DFT results

clean α-Al2O3(0001), Cl atom (bonded to W, and to Al of the surface; one of 2 alike) of intact adsorbed WOCl4, at a coverage of 0.73/nm²; HSE06 ΔSCF on r²SCAN+rVV10 geometries (remark: not checked against measurements; partly dissociated, with a bond stretched by over 18%; at best metastable, as a reacted form is lower; a bond of the surface opens); core-level Cl 2p3/2 binding-energy shift (relative to Cl bonded to W in gaseous WOCl4): -1.30 eV